DFT results

With r2SCAN+rVV10, we obtain for initially clean Al(111) after adsorption of 14.5 S atoms per nm² (cell area 0.83 nm²) (remark: a rebuilt layer, which a real surface needn't reach) a number of broken back bonds in the cell of 51.
With r2SCAN+rVV10, we obtain for the initially bare (100) surface of NiO after replacing 0.7 O per nm² with 2 Cl each (cell area 1.38 nm²) a number of broken back bonds in the cell of 0.0.
With r2SCAN+rVV10, we obtain for hydroxylated rutile SnO2(110), with 4.7 terminal OH and 4.7 bridging OH per nm², after replacing 9.3 OH per nm² by Cl (cell area 1.29 nm²) (remark: sensitive to the slab's thickness) a number of broken back bonds in the cell of 0.0.
With r2SCAN+rVV10, we obtain for the HfO2 (001) facet (monoclinic, aminated, bridging NH2 density 3.8 nm⁻², bridging OH density 3.8 nm⁻²) after an areal HCl uptake of 1.9 nm⁻² (cell area 1.05 nm²) (remark: a rebuilt layer, which a real surface needn't reach; the starting surface has a lower form) a number of broken back bonds in the cell of 4.
With r2SCAN+rVV10, we obtain for a rearranged form of bare C54-TiSi2(001), after adsorbing 5.1 Cl per nm² (cell area 1.57 nm²) (remark: a rebuilt layer, which a real surface needn't reach) a number of broken back bonds in the cell of 15.
With r2SCAN+rVV10, we obtain for the F-capped α-cristobalite SiO2 (101) facet (4.9 F per nm² before adsorption) loaded with 1.2 adsorbed HF per nm² (cell area 1.63 nm²) (remark: a rebuilt layer, which a real surface needn't reach) a number of broken back bonds in the cell of 2.
With r2SCAN+rVV10, we obtain for initially unpassivated, dimerized germanium (100) in the buckled p(2×2) structure, after adsorbing 15.6 fluorine atoms per nm² (cell area 1.28 nm²) (remark: a rebuilt layer, which a real surface needn't reach) a number of broken back bonds in the cell of 8.
With r2SCAN+rVV10, we obtain for In2O3(111) (bixbyite, initially clean) + 13.5 H(ads) per nm² (cell area 1.78 nm²) (remark: a rebuilt layer, which a real surface needn't reach; electrons probably enter the slab's conduction band, so it's sensitive to the cell and method) a number of broken back bonds in the cell of 18.